Simulation summary

ordered In0.5Ga0.5As0.5Sb0.5 (space group R3m, rhombohedral), (11-20) face, d_slab = 6.5 Å by PBEsol → CBM depth below vacuum 4.74 eV
hafnium metal (Hf), (10-10) slab, thickness ~11 Å, Ta replacing the outermost Hf atoms by PBEsol → calculated band gap Eg 0.00 eV
Ga2NAs (space group R3m), (11-20) surface, 5.4 Å film by r2SCAN (remark: doubtful: it includes the strain energy of another functional's geometry) → surface formation energy 0.51 J/m²
tetragonal copper monoiodide, nanosheet, 1-layer slab by PBE+D3(BJ) → ionisation energy 4.72 eV [experimental value: CuI (F-43m): ionisation energy = 5.2 eV]